Relaxed structures from a DFT study of the reaction O-GeCl3* + H2O → O-GeCl2(OH)* + HCl (co-reactant's ligand exchange; following O-H* + GeCl4 → O-GeCl3* + HCl; the grafted Ge is bonded to one O of the surface) on α-cristobalite SiO2(101) with 4.9 single silanols per nm²

They can include metastable forms, forms that only their symmetry keeps from distorting, and reference structures, such as a clean host or a free molecule. Many lattices were held, and may come from another functional. Learned potentials proposed many of the starting structures, and made any amorphous part.

A slab (3 Cl, 1 Ge, 17 H, 65 O and 32 Si atoms), relaxed in r2SCAN+rVV10 with the first 40 atoms held:
118
Lattice="12.8567 0 0 -2.0524 12.6918 0 0 0 25" pbc="T T F"
H 7.08 2.814 6
H 3.353 5.987 6
H -0.375 9.16 6
H 8.755 12.333 6
H 1.73 0.184 6.474
H 10.859 3.357 6.474
H 7.132 6.53 6.474
H 3.405 9.703 6.474
O 5.86 1.102 7.332
O 2.133 4.275 7.332
O 11.262 7.448 7.332
O 7.535 10.621 7.332
Si 6.589 2.542 7.355
Si 2.862 5.715 7.355
Si -0.866 8.888 7.355
Si 8.264 12.061 7.355
Si 2.254 0.294 7.843
O 9.266 0.518 7.774
Si 11.383 3.467 7.843
O 5.539 3.691 7.774
Si 7.656 6.64 7.843
O 1.812 6.864 7.774
Si 3.929 9.813 7.843
O 10.942 10.037 7.774
O 0 2.816 7.898
O 9.129 5.989 7.898
O 5.402 9.162 7.898
O 1.675 12.335 7.898
Si 5.232 0.017 8.345
O 2.383 1.84 8.29
Si 1.505 3.19 8.345
O 11.512 5.013 8.29
Si 10.634 6.363 8.345
O 7.785 8.186 8.29
Si 6.907 9.536 8.345
O 4.058 11.358 8.29
O 7.806 2.577 8.414
O 4.078 5.75 8.414
O 0.351 8.923 8.414
O 9.48 12.096 8.414
Si 10.774 11.237 8.848
Si 9.106 1.719 8.85
O 10.41 2.672 8.867
Si 5.382 4.894 8.851
O 6.682 5.851 8.865
Si 1.651 8.066 8.857
O 2.955 9.021 8.866
O -0.775 12.19 8.87
O 5.258 0.661 9.827
O 1.525 3.787 9.848
O 10.674 7.013 9.819
O 6.923 10.188 9.822
O 8.909 1.133 10.343
O 10.513 10.651 10.327
O 5.211 4.322 10.352
O 1.469 7.495 10.359
O 9.308 5.265 11.209
O 5.524 8.466 11.211
O 1.791 11.646 11.2
Si 4.611 0.378 11.277
O 0.122 2.124 11.344
Si 0.903 3.543 11.315
Si 10.028 6.715 11.261
Si 6.288 9.892 11.271
O 8.958 7.868 11.62
O 3.589 1.573 11.655
O -0.114 4.747 11.661
O 5.247 11.063 11.669
Si 11.066 10.779 11.84
Si 9.43 1.305 11.866
Si 5.734 4.517 11.874
Si 1.966 7.687 11.892
O -0.308 10.154 11.902
O 10.891 0.646 12.058
O 7.211 3.907 12.089
O 3.445 7.078 12.103
O 9.576 2.86 12.275
O 5.827 6.075 12.286
O 2.068 9.247 12.301
Si 1.191 10.603 12.294
O -1.653 12.329 12.289
O 5.79 0.398 12.389
Si 12.428 1.019 12.389
O 2.082 3.564 12.427
Si 8.761 4.252 12.358
O 11.195 6.764 12.379
Si 4.988 7.453 12.366
O 7.464 9.909 12.378
O 8.382 0.532 12.825
Si 3.428 2.734 12.776
O 4.708 3.707 12.823
Si -0.349 5.908 12.77
O 0.94 6.875 12.843
Si 8.758 9.014 12.751
O 10.056 9.976 12.811
Si 5.056 12.234 12.766
O 1.322 11.402 13.69
O 8.975 4.951 13.814
O 5.187 8.175 13.814
O -0.195 1.672 13.87
H 9.879 4.92 14.164
O -0.739 5.24 14.204
H 6.082 8.139 14.181
O 8.385 8.329 14.178
O 3.305 2.087 14.271
O 4.788 11.611 14.253
H 8.791 7.481 14.389
H 4.839 10.652 14.359
H 2.429 1.779 14.542
H -0.196 4.516 14.528
H 12.592 1.071 14.62
H 4.289 0.772 15.057
H 3.356 12.342 15.148
Cl -0.465 9.574 15.266
Ge 1.065 11.148 15.415
O 2.533 12.678 15.571
Cl -0.227 12.654 16.307
Cl 2.509 10.01 16.519

A slab (3 Cl, 1 Ge, 17 H, 65 O and 32 Si atoms), relaxed in r2SCAN+rVV10 with the first 40 atoms held:
118
Lattice="12.8567 0 0 -2.0524 12.6918 0 0 0 25" pbc="T T F"
H 7.08 2.814 6
H 3.353 5.987 6
H -0.375 9.16 6
H 8.755 12.333 6
H 1.73 0.184 6.474
H 10.859 3.357 6.474
H 7.132 6.53 6.474
H 3.405 9.703 6.474
O 5.86 1.102 7.332
O 2.133 4.275 7.332
O 11.262 7.448 7.332
O 7.535 10.621 7.332
Si 6.589 2.542 7.355
Si 2.862 5.715 7.355
Si -0.866 8.888 7.355
Si 8.264 12.061 7.355
Si 2.254 0.294 7.843
O 9.266 0.518 7.774
Si 11.383 3.467 7.843
O 5.539 3.691 7.774
Si 7.656 6.64 7.843
O 1.812 6.864 7.774
Si 3.929 9.813 7.843
O 10.942 10.037 7.774
O 0 2.816 7.898
O 9.129 5.989 7.898
O 5.402 9.162 7.898
O 1.675 12.335 7.898
Si 5.232 0.017 8.345
O 2.383 1.84 8.29
Si 1.505 3.19 8.345
O 11.512 5.013 8.29
Si 10.634 6.363 8.345
O 7.785 8.186 8.29
Si 6.907 9.536 8.345
O 4.058 11.358 8.29
O 7.806 2.577 8.414
O 4.078 5.75 8.414
O 0.351 8.923 8.414
O 9.48 12.096 8.414
Si 5.372 4.891 8.847
Si 1.656 8.066 8.85
Si 10.776 11.241 8.848
Si 9.107 1.718 8.857
O 10.408 2.677 8.865
O 6.682 5.84 8.869
O 2.954 9.026 8.868
O -0.771 12.188 8.868
O 5.27 0.65 9.832
O 1.537 3.841 9.821
O 10.652 6.963 9.846
O 6.945 10.183 9.822
O 5.105 4.306 10.326
O 1.495 7.48 10.349
O 10.546 10.67 10.339
O 8.94 1.139 10.355
O 0.15 2.123 11.227
O 5.582 8.448 11.222
O 1.799 11.669 11.244
Si 4.653 0.389 11.297
Si 0.912 3.55 11.272
Si 10.047 6.736 11.325
Si 6.315 9.893 11.275
O 9.285 5.318 11.4
O 5.258 11.055 11.647
O 3.624 1.574 11.67
O -0.122 4.733 11.659
O 9.043 7.946 11.677
Si 5.7 4.461 11.822
Si 11.093 10.847 11.85
Si 9.437 1.326 11.889
O 7.159 3.783 11.866
Si 2.022 7.678 11.869
O -0.295 10.179 11.962
O 10.923 0.722 12.1
O 3.497 7.078 12.1
O 5.864 6.016 12.227
O 9.537 2.88 12.31
O 2.099 9.243 12.265
Si 1.224 10.594 12.295
O -1.599 12.402 12.262
O 5.819 0.375 12.413
Si 12.467 1.088 12.362
O 2.087 3.583 12.38
Si 8.625 4.216 12.398
O 11.258 6.783 12.407
Si 5.057 7.406 12.354
O 7.483 9.93 12.392
O 8.408 0.508 12.825
Si 3.402 2.733 12.78
O 4.693 3.702 12.84
Si -0.286 5.908 12.755
O 0.993 6.884 12.832
Si 8.803 9.094 12.801
O 10.084 10.083 12.849
Si 5.087 12.199 12.789
O -0.176 1.789 13.822
O 5.28 8.074 13.824
O 1.35 11.295 13.765
O 8.454 4.748 13.903
H 0.728 1.756 14.17
O 3.015 2.107 14.231
O -0.539 5.256 14.239
H 6.188 8.053 14.164
O 8.471 8.451 14.249
O 4.865 11.529 14.246
H -0.472 4.294 14.305
H 4.941 10.571 14.314
H 9.075 5.327 14.381
H 3.602 1.466 14.646
H 9.109 7.823 14.638
H 10.966 6.077 15.057
O 10.092 6.434 15.327
Ge 1.267 10.685 15.39
Cl 2.677 9.149 15.717
Cl -0.689 9.949 15.746
H 10.029 6.303 16.278
Cl 1.664 12.358 16.628

A slab (2 Cl, 1 Ge, 16 H, 65 O and 32 Si atoms), relaxed in r2SCAN+rVV10 with the first 40 atoms held:
116
Lattice="12.8567 0 0 -2.0524 12.6918 0 0 0 25" pbc="T T F"
H 7.08 2.814 6
H 3.353 5.987 6
H -0.375 9.16 6
H 8.755 12.333 6
H 1.73 0.184 6.474
H 10.859 3.357 6.474
H 7.132 6.53 6.474
H 3.405 9.703 6.474
O 5.86 1.102 7.332
O 2.133 4.275 7.332
O 11.262 7.448 7.332
O 7.535 10.621 7.332
Si 6.589 2.542 7.355
Si 2.862 5.715 7.355
Si -0.866 8.888 7.355
Si 8.264 12.061 7.355
Si 2.254 0.294 7.843
O 9.266 0.518 7.774
Si 11.383 3.467 7.843
O 5.539 3.691 7.774
Si 7.656 6.64 7.843
O 1.812 6.864 7.774
Si 3.929 9.813 7.843
O 10.942 10.037 7.774
O 0 2.816 7.898
O 9.129 5.989 7.898
O 5.402 9.162 7.898
O 1.675 12.335 7.898
Si 5.232 0.017 8.345
O 2.383 1.84 8.29
Si 1.505 3.19 8.345
O 11.512 5.013 8.29
Si 10.634 6.363 8.345
O 7.785 8.186 8.29
Si 6.907 9.536 8.345
O 4.058 11.358 8.29
O 7.806 2.577 8.414
O 4.078 5.75 8.414
O 0.351 8.923 8.414
O 9.48 12.096 8.414
Si 10.772 11.237 8.847
Si 9.109 1.72 8.852
O 10.41 2.676 8.866
Si 5.379 4.893 8.853
O 6.681 5.849 8.865
Si 1.651 8.066 8.857
O 2.954 9.022 8.867
O -0.772 12.183 8.87
O 5.247 0.637 9.838
O 1.543 3.814 9.832
O 10.679 7.011 9.819
O 6.926 10.183 9.824
O 10.483 10.657 10.324
O 8.936 1.145 10.352
O 5.198 4.322 10.354
O 1.469 7.5 10.362
O 0.157 2.09 11.247
O 9.256 5.292 11.195
O 5.51 8.481 11.226
Si 4.614 0.384 11.3
Si 0.903 3.529 11.283
Si 10.019 6.72 11.255
Si 6.291 9.9 11.274
O 1.791 11.649 11.281
O -0.142 4.714 11.628
O 8.973 7.897 11.605
O 3.602 1.583 11.673
O 5.263 11.084 11.665
Si 11.049 10.794 11.831
Si 9.448 1.343 11.878
Si 5.7 4.519 11.883
Si 1.946 7.675 11.902
O -0.336 10.133 11.866
O 10.916 0.72 12.106
O 7.178 3.91 12.102
O 3.431 7.088 12.126
O 9.56 2.903 12.279
O 5.81 6.081 12.282
O 2.031 9.234 12.336
Si 1.146 10.581 12.315
O -1.641 12.341 12.267
O 5.801 0.405 12.404
Si 12.471 1.051 12.376
O 2.06 3.565 12.413
Si 8.724 4.282 12.353
O 11.18 6.735 12.38
Si 4.977 7.46 12.375
O 7.466 9.916 12.384
O 8.398 0.559 12.825
Si 3.392 2.731 12.806
O 4.669 3.725 12.839
Si -0.366 5.86 12.752
O 0.913 6.846 12.833
Si 8.764 9.023 12.752
O 10.057 9.995 12.831
Si 5.081 12.254 12.763
O -0.168 1.719 13.845
O 8.94 5.005 13.801
O 5.19 8.172 13.828
O 1.076 11.292 13.76
H 0.717 1.631 14.228
H 9.839 4.948 14.159
O -0.738 5.168 14.179
H 6.093 8.136 14.179
O 8.403 8.303 14.166
O 3.077 2.095 14.259
H 8.721 7.4 14.291
O 4.829 11.624 14.251
H -0.326 4.32 14.382
H 4.92 10.669 14.364
H 3.748 1.552 14.712
H 3.507 12.558 15.216
Ge 1.573 11.421 15.415
O 4.679 0.123 15.563
Cl 2.535 9.63 16.007
Cl -0.151 11.831 16.551

A slab (2 Cl, 1 Ge, 16 H, 65 O and 32 Si atoms), relaxed in r2SCAN+rVV10 with the first 40 atoms held:
116
Lattice="12.8567 0 0 -2.0524 12.6918 0 0 0 25" pbc="T T F"
H 7.08 2.814 6
H 3.353 5.987 6
H -0.375 9.16 6
H 8.755 12.333 6
H 1.73 0.184 6.474
H 10.859 3.357 6.474
H 7.132 6.53 6.474
H 3.405 9.703 6.474
O 5.86 1.102 7.332
O 2.133 4.275 7.332
O 11.262 7.448 7.332
O 7.535 10.621 7.332
Si 6.589 2.542 7.355
Si 2.862 5.715 7.355
Si -0.866 8.888 7.355
Si 8.264 12.061 7.355
Si 2.254 0.294 7.843
O 9.266 0.518 7.774
Si 11.383 3.467 7.843
O 5.539 3.691 7.774
Si 7.656 6.64 7.843
O 1.812 6.864 7.774
Si 3.929 9.813 7.843
O 10.942 10.037 7.774
O 0 2.816 7.898
O 9.129 5.989 7.898
O 5.402 9.162 7.898
O 1.675 12.335 7.898
Si 5.232 0.017 8.345
O 2.383 1.84 8.29
Si 1.505 3.19 8.345
O 11.512 5.013 8.29
Si 10.634 6.363 8.345
O 7.785 8.186 8.29
Si 6.907 9.536 8.345
O 4.058 11.358 8.29
O 7.806 2.577 8.414
O 4.078 5.75 8.414
O 0.351 8.923 8.414
O 9.48 12.096 8.414
Si 9.11 1.722 8.848
Si 1.648 8.066 8.847
O 10.41 2.679 8.862
Si 5.379 4.893 8.853
O 6.679 5.851 8.866
O 2.955 9.017 8.871
Si 10.776 11.238 8.852
O -0.771 12.186 8.868
O 5.258 0.614 9.849
O 1.545 3.837 9.82
O 10.687 7.019 9.814
O 6.897 10.159 9.838
O 8.951 1.148 10.345
O 1.419 7.481 10.336
O 10.533 10.665 10.342
O 5.196 4.317 10.353
O 0.19 2.074 11.209
O 9.216 5.334 11.177
Si 10.012 6.742 11.247
Si 4.646 0.363 11.322
Si 0.902 3.528 11.261
O 5.49 8.521 11.332
Si 6.287 9.938 11.316
O 1.804 11.633 11.314
O -0.173 4.681 11.616
O 8.994 7.939 11.594
O 3.616 1.562 11.666
O 5.293 11.145 11.706
Si 9.464 1.384 11.864
Si 5.702 4.508 11.882
Si 1.922 7.613 11.863
Si 11.07 10.812 11.861
O 3.405 7.002 12.025
O -0.313 10.156 11.962
O 10.93 0.75 12.098
O 7.181 3.904 12.1
O 9.6 2.954 12.224
Si 8.724 4.303 12.334
O 5.807 6.075 12.277
O 2.044 9.165 12.324
Si 1.2 10.548 12.343
O -1.628 12.361 12.294
Si 12.483 1.073 12.364
O 2.071 3.582 12.377
O 11.173 6.721 12.374
Si 4.921 7.418 12.37
O 7.484 9.934 12.399
O 5.797 0.383 12.453
Si -0.39 5.825 12.743
O 8.404 0.657 12.82
Si 3.387 2.728 12.77
O 4.669 3.712 12.838
O 0.907 6.791 12.814
Si 8.778 9.04 12.765
O 10.067 10.018 12.848
Si 5.125 12.301 12.848
O -0.147 1.793 13.81
O 8.935 5.021 13.785
O 1.32 11.181 13.841
O 4.939 8.024 13.892
H 0.752 1.742 14.168
O 3.005 2.092 14.22
H 9.829 4.956 14.154
O -0.752 5.127 14.169
H 8.702 7.367 14.247
O 8.446 8.295 14.169
H -0.416 4.234 14.318
H 5.806 8.215 14.277
O 5.103 11.744 14.347
H 3.58 1.422 14.604
H 4.486 11.061 14.669
H 3.662 9.065 14.78
O 3.422 9.852 15.312
Ge 1.744 10.352 15.327
Cl 0.434 8.726 15.651
Cl 1.6 11.828 16.824

A slab (2 Cl, 1 Ge, 16 H, 65 O and 32 Si atoms), relaxed in r2SCAN+rVV10 with the first 40 atoms held:
116
Lattice="12.8567 0 0 -2.0524 12.6918 0 0 0 25" pbc="T T F"
H 7.08 2.814 6
H 3.353 5.987 6
H -0.375 9.16 6
H 8.755 12.333 6
H 1.73 0.184 6.474
H 10.859 3.357 6.474
H 7.132 6.53 6.474
H 3.405 9.703 6.474
O 5.86 1.102 7.332
O 2.133 4.275 7.332
O 11.262 7.448 7.332
O 7.535 10.621 7.332
Si 6.589 2.542 7.355
Si 2.862 5.715 7.355
Si -0.866 8.888 7.355
Si 8.264 12.061 7.355
Si 2.254 0.294 7.843
O 9.266 0.518 7.774
Si 11.383 3.467 7.843
O 5.539 3.691 7.774
Si 7.656 6.64 7.843
O 1.812 6.864 7.774
Si 3.929 9.813 7.843
O 10.942 10.037 7.774
O 0 2.816 7.898
O 9.129 5.989 7.898
O 5.402 9.162 7.898
O 1.675 12.335 7.898
Si 5.232 0.017 8.345
O 2.383 1.84 8.29
Si 1.505 3.19 8.345
O 11.512 5.013 8.29
Si 10.634 6.363 8.345
O 7.785 8.186 8.29
Si 6.907 9.536 8.345
O 4.058 11.358 8.29
O 7.806 2.577 8.414
O 4.078 5.75 8.414
O 0.351 8.923 8.414
O 9.48 12.096 8.414
Si 9.11 1.722 8.845
Si 1.648 8.064 8.848
Si 10.777 11.239 8.847
O 10.409 2.678 8.864
Si 5.377 4.892 8.854
O 6.679 5.848 8.865
O 2.953 9.019 8.869
O -0.771 12.188 8.867
O 5.27 0.629 9.845
O 1.553 3.85 9.813
O 10.656 7.017 9.82
O 6.907 10.145 9.844
O 8.957 1.128 10.338
O 5.187 4.3 10.346
O 1.422 7.473 10.334
O 10.545 10.667 10.336
O 0.187 2.111 11.201
O 9.22 5.364 11.246
Si 4.647 0.366 11.308
Si 0.914 3.557 11.259
Si 10.018 6.771 11.281
Si 6.314 9.903 11.327
O 1.831 11.629 11.283
O 5.506 8.504 11.358
O -0.146 4.716 11.623
O 3.62 1.552 11.679
O 9.017 7.978 11.655
O 5.314 11.127 11.698
Si 9.506 1.385 11.839
Si -1.744 10.84 11.84
Si 5.716 4.489 11.868
Si 1.956 7.61 11.853
O -0.282 10.161 11.936
O 7.188 3.853 12.05
O 3.431 6.982 11.99
O 10.962 0.74 12.087
O 9.622 2.951 12.185
O -1.564 12.396 12.239
Si 12.516 1.086 12.346
Si 8.716 4.284 12.348
O 5.835 6.05 12.257
O 2.085 9.17 12.284
Si 1.233 10.541 12.319
O 5.814 0.377 12.437
O 2.089 3.589 12.369
O 11.208 6.753 12.375
Si 4.944 7.39 12.403
O 7.504 9.947 12.418
O 8.454 0.639 12.818
Si 3.395 2.73 12.775
O 4.69 3.693 12.838
Si -0.362 5.858 12.756
O 0.938 6.82 12.826
Si 8.833 9.103 12.814
Si 5.151 12.32 12.771
O 10.106 10.097 12.852
O -0.125 1.776 13.806
O 8.834 4.892 13.844
O 1.348 11.194 13.808
O 5.1 7.902 13.925
H 0.778 1.745 14.157
O 2.996 2.101 14.223
H 9.72 5.074 14.185
O -0.714 5.164 14.183
H -0.396 4.265 14.329
O 8.705 8.473 14.294
O 5.024 11.729 14.302
H 4.41 8.439 14.354
H 7.951 7.901 14.474
H 3.556 1.426 14.621
H 5.818 11.829 14.837
H 4.058 10.493 14.902
O 3.444 9.772 15.188
Ge 1.828 10.428 15.311
Cl 0.523 8.856 15.808
Cl 1.75 12.022 16.714

A slab (2 Cl, 1 Ge, 16 H, 65 O and 32 Si atoms), relaxed in r2SCAN+rVV10 with the first 40 atoms held:
116
Lattice="12.8567 0 0 -2.0524 12.6918 0 0 0 25" pbc="T T F"
H 7.08 2.814 6
H 3.353 5.987 6
H -0.375 9.16 6
H 8.755 12.333 6
H 1.73 0.184 6.474
H 10.859 3.357 6.474
H 7.132 6.53 6.474
H 3.405 9.703 6.474
O 5.86 1.102 7.332
O 2.133 4.275 7.332
O 11.262 7.448 7.332
O 7.535 10.621 7.332
Si 6.589 2.542 7.355
Si 2.862 5.715 7.355
Si -0.866 8.888 7.355
Si 8.264 12.061 7.355
Si 2.254 0.294 7.843
O 9.266 0.518 7.774
Si 11.383 3.467 7.843
O 5.539 3.691 7.774
Si 7.656 6.64 7.843
O 1.812 6.864 7.774
Si 3.929 9.813 7.843
O 10.942 10.037 7.774
O 0 2.816 7.898
O 9.129 5.989 7.898
O 5.402 9.162 7.898
O 1.675 12.335 7.898
Si 5.232 0.017 8.345
O 2.383 1.84 8.29
Si 1.505 3.19 8.345
O 11.512 5.013 8.29
Si 10.634 6.363 8.345
O 7.785 8.186 8.29
Si 6.907 9.536 8.345
O 4.058 11.358 8.29
O 7.806 2.577 8.414
O 4.078 5.75 8.414
O 0.351 8.923 8.414
O 9.48 12.096 8.414
Si 10.772 11.237 8.847
Si 9.109 1.72 8.851
O 10.409 2.677 8.866
Si 5.38 4.893 8.853
O 6.681 5.85 8.865
Si 1.651 8.066 8.857
O 2.954 9.022 8.867
O -0.772 12.184 8.87
O 5.249 0.639 9.837
O 1.541 3.812 9.834
O 10.676 7.01 9.819
O 6.926 10.184 9.823
O 8.935 1.141 10.35
O 10.488 10.654 10.324
O 5.2 4.32 10.353
O 1.471 7.501 10.362
O 9.253 5.296 11.2
O 5.514 8.481 11.228
Si 4.613 0.384 11.298
O 0.149 2.097 11.253
Si 0.902 3.531 11.287
Si 10.017 6.723 11.257
Si 6.291 9.901 11.273
O 1.788 11.651 11.273
O -0.137 4.721 11.632
O 8.974 7.902 11.61
O 3.602 1.583 11.67
O 5.262 11.085 11.662
Si 11.052 10.796 11.831
Si 9.447 1.342 11.874
Si 5.701 4.517 11.883
Si 1.95 7.679 11.902
O -0.333 10.135 11.876
O 10.913 0.714 12.105
O 7.179 3.906 12.104
O 3.433 7.09 12.129
O 9.563 2.902 12.269
O 5.812 6.079 12.279
O 2.038 9.238 12.333
Si 1.151 10.585 12.315
O -1.638 12.344 12.259
O 5.797 0.401 12.405
Si 12.467 1.05 12.377
O 2.059 3.562 12.416
Si 8.725 4.279 12.355
O 11.18 6.738 12.381
Si 4.981 7.459 12.377
O 7.466 9.922 12.383
O 8.395 0.563 12.823
Si 3.394 2.73 12.805
O 4.67 3.724 12.838
Si -0.364 5.869 12.755
O 0.915 6.855 12.835
Si 8.764 9.031 12.753
O 10.058 10 12.831
Si 5.08 12.255 12.762
O 8.942 4.99 13.807
O 5.197 8.167 13.83
O 1.097 11.3 13.759
O -0.175 1.706 13.851
H 0.708 1.616 14.235
H 9.842 4.933 14.162
O -0.738 5.186 14.186
H 6.102 8.136 14.176
O 8.396 8.32 14.17
O 3.085 2.091 14.259
H 8.744 7.433 14.324
O 4.838 11.624 14.251
H -0.292 4.365 14.421
H 4.92 10.668 14.363
H 3.761 1.553 14.711
H 3.532 12.566 15.222
Ge 1.61 11.414 15.411
O 4.703 0.124 15.57
Cl 2.592 9.623 15.975
Cl -0.107 11.794 16.569

A slab (2 Cl, 1 Ge, 16 H, 65 O and 32 Si atoms), relaxed in r2SCAN+rVV10 with the first 40 atoms held:
116
Lattice="12.8567 0 0 -2.0524 12.6918 0 0 0 25" pbc="T T F"
H 7.08 2.814 6
H 3.353 5.987 6
H -0.375 9.16 6
H 8.755 12.333 6
H 1.73 0.184 6.474
H 10.859 3.357 6.474
H 7.132 6.53 6.474
H 3.405 9.703 6.474
O 5.86 1.102 7.332
O 2.133 4.275 7.332
O 11.262 7.448 7.332
O 7.535 10.621 7.332
Si 6.589 2.542 7.355
Si 2.862 5.715 7.355
Si -0.866 8.888 7.355
Si 8.264 12.061 7.355
Si 2.254 0.294 7.843
O 9.266 0.518 7.774
Si 11.383 3.467 7.843
O 5.539 3.691 7.774
Si 7.656 6.64 7.843
O 1.812 6.864 7.774
Si 3.929 9.813 7.843
O 10.942 10.037 7.774
O 0 2.816 7.898
O 9.129 5.989 7.898
O 5.402 9.162 7.898
O 1.675 12.335 7.898
Si 5.232 0.017 8.345
O 2.383 1.84 8.29
Si 1.505 3.19 8.345
O 11.512 5.013 8.29
Si 10.634 6.363 8.345
O 7.785 8.186 8.29
Si 6.907 9.536 8.345
O 4.058 11.358 8.29
O 7.806 2.577 8.414
O 4.078 5.75 8.414
O 0.351 8.923 8.414
O 9.48 12.096 8.414
Si 9.11 1.722 8.848
Si 1.648 8.066 8.847
O 10.41 2.679 8.863
Si 5.38 4.893 8.854
O 6.679 5.851 8.866
O 2.955 9.017 8.871
Si 10.775 11.237 8.851
O -0.771 12.185 8.869
O 5.26 0.614 9.85
O 1.545 3.832 9.823
O 10.686 7.019 9.814
O 6.9 10.16 9.836
O 8.945 1.146 10.343
O 1.418 7.482 10.336
O 10.527 10.663 10.34
O 5.199 4.319 10.354
O 0.191 2.07 11.215
O 9.23 5.327 11.182
Si 10.018 6.739 11.249
Si 4.649 0.359 11.322
Si 0.906 3.522 11.268
O 5.505 8.515 11.334
Si 6.294 9.936 11.315
O 1.808 11.629 11.306
O -0.164 4.678 11.627
O 8.994 7.93 11.601
O 3.62 1.557 11.672
O 5.295 11.138 11.704
Si 9.464 1.374 11.861
Si 5.708 4.508 11.883
Si 1.929 7.613 11.861
O -0.31 10.147 11.941
Si 11.072 10.804 11.856
O 3.413 7.003 12.015
O 10.929 0.736 12.084
O 7.187 3.903 12.097
O 9.603 2.943 12.225
Si 8.732 4.295 12.335
O 5.811 6.072 12.285
O 2.048 9.165 12.325
Si 1.198 10.544 12.333
O -1.625 12.353 12.292
Si 12.48 1.062 12.361
O 2.076 3.572 12.384
O 11.184 6.726 12.372
Si 4.927 7.417 12.371
O 7.495 9.94 12.395
O 5.799 0.375 12.454
Si -0.381 5.829 12.747
O 8.407 0.647 12.821
Si 3.396 2.723 12.777
O 4.676 3.709 12.838
O 0.919 6.792 12.818
Si 8.782 9.038 12.766
O 10.078 10.007 12.849
Si 5.127 12.292 12.848
O -0.165 1.773 13.814
O 8.943 5.008 13.789
O 1.297 11.182 13.83
O 4.931 8.028 13.891
H 0.724 1.703 14.191
O 3.026 2.091 14.231
H 9.838 4.946 14.154
O -0.75 5.144 14.178
O 8.438 8.301 14.172
H -0.395 4.263 14.347
H 8.707 7.378 14.263
H 5.793 8.228 14.28
O 5.104 11.729 14.345
H 3.609 1.429 14.615
H 4.47 11.062 14.668
H 3.623 9.068 14.783
O 3.385 9.854 15.317
Ge 1.707 10.359 15.322
Cl 0.387 8.743 15.654
Cl 1.57 11.849 16.808
